Calculations on Co2Rh3 [P-3m1, #164] (double counting: fixed, bands: r2scan, kelvin: 300) with r2SCAN+DMFT at 300 K with a fixed double counting yield a minimum of the magnetic-ion character at the VBM and at the CBM (DMFT, 0 if gapless or if the gap is set by a wide band) of 0.00 %.

Calculations on CaTi2O4-type iron(II,III) oxide with r2SCAN+U yield a net spin moment of 0.00 μ_B/atom. Experimentally, Fe3O4 (magnetite) has a saturation moment per atom of 0.586 μB (saturation moment per formula unit, 0 K).

Calculations on MnCo5Al6 [Cmmm, #65] with DFT-r2SCAN yield a r2SCAN saturation magnetization μ_0M_s of 0.13 T.

Calculations on BiNi3O6 [P-31c, #163] with r2SCAN+U+rVV10 yield a formation energy from the elements of -1.08 eV per atom.